DFT results

When the gas-phase reaction between SiH(CH3)3 and SiF2 yielding the insertion product CH3Si(CH3)2SiHF2 is calculated with ωB97X-D3(BJ), the Hirshfeld charge on the less positive Si at the reaction site in the product is 0.30 e and the Hirshfeld charge on the more positive Si at the reaction site in the product is 0.39 e.